Calculated properties

## ZnGaSnSb$_{3}$ (Cm)
r2SCAN+rVV10 results
total magnetic moment per atom: 0.00 μB per atom

## Si$_{3}$B$_{22}$C$_{4}$ (Cm)
the RPA on formation and cohesion (on r2SCAN's orbitals) results
E$_{f}$ (RPA): -0.04 eV/atom
E$_{coh}$ (RPA): 5.73 eV/atom

## Zr$_{5}$Pt$_{3}$C (P6$_{3}$/mcm)
the RPA on formation and cohesion (on r2SCAN's orbitals) results
E$_{coh}$ (RPA): 6.90 eV/atom

## HfTaFe6 (P-6m2), double counting: fixed, bands: r2scan, kelvin: 600
r2SCAN+DMFT at 600 K with a fixed double counting, paramagnetic results
DMFT gap in the paramagnetic phase: 0.0 eV
DMFT long-time local moment along one axis in the paramagnetic state, maximum over sites: 1.22 μ_B
largest single-axis instantaneous local moment from dynamical mean-field theory: 2.08 μ_B

## PbCuO2 (Imma)
SCAN results
total magnetic moment per atom: 0.00 μB per atom

## FeCuC (P$\bar{1}$)
r2SCAN results
D$_{calc}$: 6.58 g cm⁻³
energy above the convex hull of competing phases: 47 meV/atom
cohesive energy (E$_{coh}$): 5.34 eV/atom
total density of states (TDOS) at E$_{F}$: 0.38 per eV per atom

## AlTi$_{3}$N$_{5}$ (Pbam)
r2SCAN results
total magnetic moment per atom: 0.00 μB per atom

## Cu$_{3}$Si$_{2}$Bi$_{3}$ (P$\bar{3}$1m)
r2SCAN+rVV10 results
formation enthalpy: 0.34 eV/atom

## Mn$_{3}$Zn$_{2}$Ga (P$\bar{3}$m1)
r2SCAN results
remark: the magnetic order is undecided
total magnetic moment per atom: 0.56 μB per atom

## TaVPt6 (P4/mmm)
r2SCAN results
total magnetic moment per atom: 0.00 μB per atom

## MnSc$_{2}$O$_{4}$(OH) (P1)
HSE06 results
calculated minimum vertical gap between the valence and conduction bands: 3.10 eV

## Y4Mg4Co7Ir (Cmm2)
PBEsol results
D$_{calc}$: 6.13 g cm⁻³
energy above the convex hull of competing phases: 83 meV/atom
total density of states (TDOS) at E$_{F}$: 1.05 per eV per atom

## Sr$_{2}$MoO$_{4}$ (I4/mmm)
r2SCAN+U results
K$_{0}$: 138 GPa

## CrGe2 (I4/mcm)
r2SCAN results
elastic shear modulus: 75 GPa
modulus of elasticity: 165 GPa

## Sn$_{3}$O$_{4}$ (C2/m)
AFQMC on cohesion (with the RPA's size correction) results
AFQMC cohesive energy: 4.60 eV/atom
fraction of the cohesive energy due to electron correlation: 48 %

## La2AlO4 (P21/c)
r2SCAN results
average volume per atom: 16.5 Å³ per atom